We ran GGA-PBEsol on GeHf₃C₃Sn (R3m) and found that its computed band gap is 0.00 eV. We ran GW (G0W0 from PBE) on ordered Hf₀.₅Zr₀.₅O₂ (P-4m2) (-0.75% biaxial strain in the (001) plane) and found that its computed band gap is 5.93 eV. When ordered BeS₀.₈Se₀.₂ (I-4m2) is calculated with GGA-PBEsol, the computed band gap is 2.65 eV. When Zr₄Al₃ (P6/mmm) (-2.4% biaxial strain in the (0001) plane) is calculated with GGA-PBE, the computed band gap is 0.00 eV. As measured, unstrained Zr4Al3 (P6/mmm) has a band gap of 0 eV (metallic, no gap).